Simulation summary

We ran r2SCAN-D4//PBE0-D3(BJ) on the gas-phase reaction Si(NMe2)3(NiPr2) → Si(NMe2)3 + NiPr2 (remark: not checked against measurements) and found that its bond dissociation enthalpy at 298 K is 348.7 kJ/mol.
We ran ωB97M-V/SMD//B3LYP-D4 on the second transition state in the aqueous cleavage of the Ga-O bond of [Ga(OH)3-OSi(OH)3]⁻ (a cluster model of a silicate of Ga) by HF (3 further explicit waters, etchant at 1 mol/L, a path on which the metal first binds the new group; at this point: 2 H transfers) and found that its Ga-O Wiberg bond order (bond to the leaving group) is 0.40, its intrinsic atomic orbital charge on the central Ga is 1.32 e and its intrinsic atomic orbital charge on the leaving O is -1.00 e.
We ran r2SCAN meta-GGA on oxygen interstitial (O_i) in amorphous InGaZnO4 (at a site where it rests at charge 0 as a peroxide ion, with O bonded to Ga at 2.00 Å, Zn at 2.28 Å, and O bonded to Ga at 1.93 Å, Zn at 2.14 Å, In at 2.43 Å) (remark: a learned potential made the glass; not checked against measurements, and a related check on crystals missed; a single hole may be bound too weakly; one site in one model; a lower form of another sort isn't counted) and found that its transition level below conduction band (0/-1) is 0.24 eV and its transition level above valence band (0/-1) is 1.01 eV.
We ran r2SCAN+rVV10 on an unsupported 5-cation-layer (111) slab cleaved from ferroelectric o-HfO2 (Pca21) (biaxially strained by +3%, bare surfaces, polar axis [001]) (remark: not checked against measurements) and found that its mean bond length of O bound to 2 cations (at the polarization's positive face) is 2.01 Å, its mean Bader charge of O bound to 2 cations (at the polarization's positive face) is -1.28 e, its mean bond length of O bound to 3 cations (at the polarization's positive face) is 2.15 Å, its mean Bader charge of O bound to 3 cations (at the polarization's positive face) is -1.33 e, its mean bond length of O bound to 4 cations (at the polarization's positive face) is 2.20 Å and its mean Bader charge of O bound to 4 cations (at the polarization's positive face) is -1.35 e.